Sr2ZrSnO6 (P4mm, no. 99) by DFT-PBEsol -> energy of formation -2.85 eV/atom